Simulation summary

In₄Bi₃N (space group P-43m, cubic) by optPBE-vdW (remark: doubtful: the cell and its end members may not have kept one structure) -> excess enthalpy over a mechanical mixture of F-43m InN and F-43m InBi 188.5 meV per atom